DFT results

tetragonal AgMg3Ba4 in No. 123, Au atom occupying a Mg lattice site (14-fold site), on 1 of 12 sublattice sites by DFT-LDA (remark: doubtful: it includes the strain energy of another functional's geometry) -> energy of substitution -0.94 eV
hexagonal InCo3Sc2 in No. 194 by GGA-PBEsol -> calculated electronic band gap 0.00 eV
trigonal Ge15SbSi32 in No. 156 by GFN1-xTB (tight binding) -> calculated HOMO-LUMO energy gap ΔEHL 0.000 eV
tetragonal Zn2LaMg2 in No. 139, (100)-oriented surface, 6.5 Å thick layer by GGA-PBEsol -> surface energy σ 1.01 J m⁻²
tetragonal Al3Fe2Ru in No. 123 by SevenNet-l3i5 (machine-learned potential) -> ΔEf -0.48 eV per atom
PtCo2, (001)-oriented slab, roughly 11 Å in thickness, outermost Co sites occupied by Rh by WC -> largest local spin magnetic moment μ_spin 1.826 μB
triclinic WMoZr10 in No. 2 by PET-OMat-S (machine-learned potential) -> transverse acoustic velocity vT in polycrystalline form 1.756 km s⁻¹, Debye temperature (elastic) 210.8 K
Ta3Si5C8 in P3m1 by PET-OMAD-S (machine-learned potential) -> shear modulus (VRH average) 92.99 GPa, isotropic Young's modulus in the Voigt–Reuss–Hill (VRH) scheme 242.3 GPa, C11 375.4 GPa, C12 108.5 GPa, C13 116.0 GPa, C33 411.6 GPa
orthorhombic Cd2Zn2RhY in No. 44 by r²SCAN (remark: doubtful: the cell is unstable against strain in DFT) -> B0 101 GPa
LaAlGe2 in Cmcm by HSE -> electronic DOS in a window of about ±0.2 eV centered on the Fermi energy 0.307 states/eV per atom
rhombohedral Zn2SrBa in No. 160 by r²SCAN -> cell parameter a 4.594 angstrom, unit-cell parameter c 24.40 angstrom
CdHg2ZnS4 in I-42m, (100) surface, 8.6 Å film by r2SCAN+SOC (remark: doubtful: it includes the strain energy of another functional's geometry) -> surface energy σ 0.71 J m⁻²
monoclinic InCu2Pd8 in No. 12, (100)-oriented surface, 13.2 Å thick layer by r2SCAN+SOC (remark: doubtful) -> electronic DOS in a window of about ±0.2 eV centered on the Fermi energy 0.830 states/eV per atom
cubic Al2Y6N in No. 225, (111)-oriented surface, 5.5 Å thick layer by r2SCAN+SOC (remark: doubtful: it includes the strain energy of another functional's geometry) -> surface energy σ 1.10 J m⁻²
rhombohedral Ga5InSb6 in No. 146 by r2SCAN+SOC -> calculated HOMO-LUMO energy gap ΔEHL 0.000 eV
θ-Al2O3, H atom occupying an O lattice site (site 2 of 3), on 1 of 36 sublattice sites by r²SCAN -> cell parameter a 11.75 angstrom, cell parameter along the b axis 2.909 angstrom, unit-cell parameter c 5.678 angstrom, mean distance between the dopant and its 4 nearest neighbours 1.996 angstrom, relative variation of the volume per atom 0.535 %
orthorhombic Ga4NiCa in No. 51, (001)-oriented surface, 13.6 Å thick layer by GGA-PBEsol -> electronic DOS in a window of about ±0.2 eV centered on the Fermi energy 0.326 states/eV per atom
hexagonal SnAgY in No. 186 by WC -> electronic DOS in a window of about ±0.2 eV centered on the Fermi energy 0.172 states/eV per atom
monoclinic MoWSnS6 in No. 8 by r2SCAN+D3(BJ) -> atomic volume 19.7 Å3/atom
cubic AgIrSc2 in No. 225, neutral Ag-on-Sc antisite defect, 32-atom supercell by r²SCAN -> electronic DOS in a window of about ±0.4 eV centered on the Fermi energy 0.559 states/eV per atom
tetragonal WNbTa4 in No. 123, (110)-oriented surface, 4.6 Å thick layer by HISS+SOC (remark: doubtful) -> electronic DOS in a window of about ±0.2 eV centered on the Fermi energy 0.970 states/eV per atom
tetragonal RhU2C2 in No. 139 by PBEsol+SOC (remark: doubtful) -> magnetic moment per atom 0.18 μ_B/atom
tetragonal Cd4S3Te in No. 115, Sb atom occupying a S lattice site (site 2 of 2), on 1 of 12 sublattice sites by HSE (remark: doubtful) -> calculated largest gap near EF 0.935 eV, total spin moment ms of the cell 1 μB, largest local spin magnetic moment μ_spin 0.407 μB
rhombohedral AlGaIrCa in No. 160, neutral Al vacancy, 52-atom supercell by r2SCAN+SOC -> electronic DOS in a window of about ±0.4 eV centered on the Fermi energy 0.403 states/eV per atom
Ga2Si2O7 in P21/c, (010) surface, 4.7 Å film by DFT-LDA -> VBM depth below vacuum 7.51 eV
Nb2Fe in I4/mmm by r2SCAN+rVV10 -> magnetic moment per atom 0.28 μ_B/atom
monoclinic Sn2S3 in No. 11, atomically thin sheet, 1 layer thick by HSE -> calculated minimum direct band gap 2.091 eV
monoclinic Al3InAs2Sb2 in No. 8 by GGA-PBEsol -> atomic volume 27.2 Å3/atom
cubic IrMnTiGe in No. 216, (110)-oriented surface, 6.3 Å thick layer by GGA-PBEsol -> mean nearest-neighbour (NN) spacing 2.513 angstrom, z_max − z_min of the slab's atomic positions 4.569 angstrom, closest atom–atom distance 2.472 angstrom
andalusite (Al2SiO5), Hg atom occupying an Al lattice site (5-fold site), on 1 of 8 sublattice sites by mBEEF -> total spin moment ms of the cell 1 μB, largest local spin magnetic moment μ_spin 0.268 μB
orthorhombic NbTaSr2O7 in No. 38 by r²SCAN -> average nearest-neighbor distance around Nb (CN = 6) 2.000 angstrom
tetragonal ZnLaAs2 in No. 129, (100)-oriented surface, 4.1 Å thick layer by SevenNet-l3i5 (machine-learned potential) -> surface energy σ 0.57 J m⁻²